1. ordered CdTe0.375Se0.625 (#8): PBEsol enthalpy of mixing ΔH_mix from the P63mc end members CdTe and CdSe 9.360 meV/atom